crystal & symmetry & theory & result \\
\hline
Rb₂MgNiF₆ & P4/mmm & r2SCAN+U & energy difference ΔE = E(AFM) − E(FM) with both states in the same structure -21.9 meV per magnetic atom; Δ(E_↑↓ − E_↑↑) per 1% increase in cell volume 0.68 meV per magnetic atom; ratio of magnetic moment magnitudes, parallel to antiparallel spin order 1.01; relative volume excess of the ferromagnetic state over the antiparallel spin state 0.10 %; absolute change in the FM–AFM energy difference for a 1% volume increase 0.68 meV per magnetic atom; magnitude of the critical volume strain for the energy crossover of the two magnetic orderings 32.3 % \\
RbNiBr₃ & P6₃/mmc & r2SCAN+rVV10 & energy difference ΔE = E(AFM) − E(FM) with both states in the same structure -14.4 meV per magnetic atom; Δ(E_↑↓ − E_↑↑) per 1% increase in cell volume 1.22 meV per magnetic atom; relative volume excess of the ferromagnetic state over the antiparallel spin state 0.64 %; ratio of magnetic moment magnitudes, parallel to antiparallel spin order 1.01; percentage loss of antiferromagnetic stabilisation energy (vs FM) under 1% tensile volumetric strain 8.5 %; energy of the ferromagnetic state relative to the antiferromagnetic state at the same geometry 14 meV per magnetic atom \\
KLiMn₂Si₄O₁₂ & C2/m & r2SCAN+U & energy difference ΔE = E(AFM) − E(FM) with both states in the same structure -61.7 meV per magnetic atom; Δ(E_↑↓ − E_↑↑) per 1% increase in cell volume 0.47 meV per magnetic atom; ratio of magnetic moment magnitudes, parallel to antiparallel spin order 1.01; relative volume excess of the ferromagnetic state over the antiparallel spin state 0.11 % \\
La₂Co₂PdP₄ & P4̄m2 & r2SCAN & energy difference ΔE = E(AFM) − E(FM) with both states in the same structure -2.5 meV per magnetic atom; Δ(E_↑↓ − E_↑↑) per 1% increase in cell volume -0.23 meV per magnetic atom; ratio of magnetic moment magnitudes, parallel to antiparallel spin order 0.99; relative volume excess of the ferromagnetic state over the antiparallel spin state -0.04 % \\
NaLiV2Cl6 & R3 & r2SCAN+U & energy difference ΔE = E(AFM) − E(FM) with both states in the same structure -7.9 meV per magnetic atom; Δ(E_↑↓ − E_↑↑) per 1% increase in cell volume 1.10 meV per magnetic atom; relative volume excess of the ferromagnetic state over the antiparallel spin state 0.51 %; ratio of magnetic moment magnitudes, parallel to antiparallel spin order 1.01; absolute change in the FM–AFM energy difference for a 1% volume increase 1.10 meV per magnetic atom; magnitude of the critical volume strain for the energy crossover of the two magnetic orderings 5.5 % \\
KVSi₂O₆ & C2/c & r2SCAN+U & energy difference ΔE = E(AFM) − E(FM) with both states in the same structure 0.7 meV per magnetic atom; Δ(E_↑↓ − E_↑↑) per 1% increase in cell volume -0.02 meV per magnetic atom; relative volume excess of the ferromagnetic state over the antiparallel spin state 0.00 %; ratio of magnetic moment magnitudes, parallel to antiparallel spin order 1.00; absolute change in the FM–AFM energy difference for a 1% volume increase 0.02 meV per magnetic atom; magnitude of the critical volume strain for the energy crossover of the two magnetic orderings 29.1 % \\
perovskite KNiF₃ & Pm3̄m & r2SCAN+U & energy difference ΔE = E(AFM) − E(FM) with both states in the same structure -72.4 meV per magnetic atom; Δ(E_↑↓ − E_↑↑) per 1% increase in cell volume 2.32 meV per magnetic atom; relative volume excess of the ferromagnetic state over the antiparallel spin state 0.65 %; ratio of magnetic moment magnitudes, parallel to antiparallel spin order 1.02; percentage loss of antiferromagnetic stabilisation energy (vs FM) under 1% tensile volumetric strain 3.2 %; energy of the ferromagnetic state relative to the antiferromagnetic state at the same geometry 72 meV per magnetic atom \\
ZnCoO₂ & Pmc2₁ & r2SCAN+U & energy difference ΔE = E(AFM) − E(FM) with both states in the same structure -30.1 meV per magnetic atom; Δ(E_↑↓ − E_↑↑) per 1% increase in cell volume 1.39 meV per magnetic atom; relative volume excess of the ferromagnetic state over the antiparallel spin state 0.31 %; ratio of magnetic moment magnitudes, parallel to antiparallel spin order 1.02; percentage loss of antiferromagnetic stabilisation energy (vs FM) under 1% tensile volumetric strain 4.6 %; energy of the ferromagnetic state relative to the antiferromagnetic state at the same geometry 30 meV per magnetic atom \\
Bi2MnCrO6 & P1 & r2SCAN+U & energy difference ΔE = E(AFM) − E(FM) with both states in the same structure 3.2 meV per magnetic atom; Δ(E_↑↓ − E_↑↑) per 1% increase in cell volume 0.86 meV per magnetic atom; relative volume excess of the ferromagnetic state over the antiparallel spin state 0.21 %; ratio of magnetic moment magnitudes, parallel to antiparallel spin order 1.01; absolute change in the FM–AFM energy difference for a 1% volume increase 0.86 meV per magnetic atom; magnitude of the critical volume strain for the energy crossover of the two magnetic orderings 1.2 % \\
GdAuSn & P6₃mc & r2SCAN & energy difference ΔE = E(AFM) − E(FM) with both states in the same structure -15.3 meV per magnetic atom; Δ(E_↑↓ − E_↑↑) per 1% increase in cell volume 0.13 meV per magnetic atom; relative volume excess of the ferromagnetic state over the antiparallel spin state 0.04 %; ratio of magnetic moment magnitudes, parallel to antiparallel spin order 1.00 \\
RbMnBr3 & P63/mmc & r2SCAN+U & energy difference ΔE = E(AFM) − E(FM) with both states in the same structure -22.5 meV per magnetic atom; Δ(E_↑↓ − E_↑↑) per 1% increase in cell volume 0.92 meV per magnetic atom; ratio of magnetic moment magnitudes, parallel to antiparallel spin order 1.00; relative volume excess of the ferromagnetic state over the antiparallel spin state 0.58 % \\
CsCuF₃ & I4/mcm & r2SCAN & energy difference ΔE = E(AFM) − E(FM) with both states in the same structure -77.4 meV per magnetic atom; Δ(E_↑↓ − E_↑↑) per 1% increase in cell volume -0.69 meV per magnetic atom; relative volume excess of the ferromagnetic state over the antiparallel spin state -0.43 %; ratio of magnetic moment magnitudes, parallel to antiparallel spin order 1.07 \\